DFT results

[r2SCAN+rVV10] O-covered Al(111) at a coverage of 14.5 O atoms/nm², starting from the clean surface, 0.83 nm² slab cell (remark: from a provisional projection): mean O-Al ICOHP (added O bonded to 3 Al, in an fcc hollow) = -5.57 eV, mean O-Al bond order ICOBI (added O bonded to 3 Al, in an fcc hollow) = 0.50